Calculated properties

| Crystal | Symmetry | Functional | Bulk modulus [GPa] |
|---|---|---|---|
| CaPd2SiP | I4mm | PET-OMAD-S (machine-learned potential) | 116 |
| Ir₃Co₄ | I4/mmm, no. 139 | GGA-PBEsol | 277 |